CsK2 (P63/mmc), -3% biaxial strain in the (0001) plane by LDA (remark: doubtful) => strain-induced change in total energy 5.202 meV atom⁻¹
Ti3Pt3GeSi2 (P-62m), +1% biaxial strain in the (0001) plane by PET-OMat-S (machine-learned potential) => strain-induced change in total energy 1.842 meV atom⁻¹, mean in-plane stress (negative in compression) 1.779 GPa
ZrWN2 (P-6), -1% biaxial strain in the (10-10) plane by MACE-MPA-0 (machine-learned potential) => strain-induced change in total energy -2.801 meV atom⁻¹, mean in-plane stress (negative in compression) 0.042 GPa
TiPtSe2Te2, sheet, +2% uniaxial strain along a shortest lattice vector by r²SCAN => strain-induced change in total energy 2.559 meV atom⁻¹, 2D uniaxial stress σ (positive in tension) 1.182 N/m
W2Se3Te, sheet, +0.75% uniaxial strain in its plane, at right angles to a shortest lattice vector by MACE-MPA-0 (machine-learned potential) => strain-induced change in total energy 0.562 meV atom⁻¹, 2D uniaxial stress σ (positive in tension) 0.726 N/m
hafnium germanate (HfGeO4) (Cmmm), +3% biaxial strain in the (001) plane, other dimensions held by PBE => strain-induced change in total energy 24.91 meV atom⁻¹, mean in-plane stress (negative in compression) 10.53 GPa
t-tellurium, +2% uniaxial strain along [1-100], other dimensions held by LDA => strain-induced change in total energy 2.138 meV atom⁻¹, longitudinal stress in uniaxial tension (+) or compression (−) 1.048 GPa
Hf4Co7Ge6 (Im-3m), +1.5% biaxial strain in the (110) plane by PET-OMat-S (machine-learned potential) => strain-induced change in total energy 6.763 meV atom⁻¹, mean in-plane stress (negative in compression) 4.956 GPa
BST50 (BaSrTi2O6) (Cm), -3% biaxial strain in the (001) plane by PBE => strain-induced change in total energy 8.428 meV atom⁻¹, mean in-plane stress (negative in compression) -4.218 GPa
CdZnSn2O6 (R3), +1% biaxial strain in the (0001) plane, other dimensions held by PBEsol (remark: doubtful) => strain-induced change in total energy 2.758 meV atom⁻¹
W7Mo (C2/m), +2.4% biaxial strain in the (001) plane, other dimensions held by GFN1-xTB (tight binding) => strain-induced change in total energy 33.22 meV atom⁻¹, mean in-plane stress (negative in compression) 11.72 GPa
AlGaF6 (R-3), +0.75% biaxial strain in the (0001) plane by PBE => strain-induced change in total energy -0.153 meV atom⁻¹, mean in-plane stress (negative in compression) 0.408 GPa
MoSeTe (P-6m2), -2% biaxial strain in the (0001) plane by rev-vdW-DF2 => strain-induced change in total energy 11.11 meV atom⁻¹, mean in-plane stress (negative in compression) -3.920 GPa
NiCu7 (C2/m), +1.2% biaxial strain in the (001) plane by GFN1-xTB (tight binding) => strain-induced change in total energy 1.514 meV atom⁻¹, mean in-plane stress (negative in compression) 1.110 GPa
Sc5In2N7 (I4/mmm), -1.5% biaxial strain in the (001) plane by PET-OMat-S (machine-learned potential) => strain-induced change in total energy 6.444 meV atom⁻¹, mean in-plane stress (negative in compression) -5.989 GPa
tetragonal La4310, -0.8% biaxial strain in the (001) plane by PET-OMat-S (machine-learned potential) => strain-induced change in total energy 1.522 meV atom⁻¹, mean in-plane stress (negative in compression) -2.496 GPa